Computed values

monoclinic OSSb2Se in C2/m was studied in r2SCAN+D3(BJ), where its computed VBM–CBM gap equals 1.25 eV.